Task: estimate the LDA result for TiAlSi (Cmcm).
Answer: DOS near EF (about ±0.2 eV) 0.453 states/eV per atom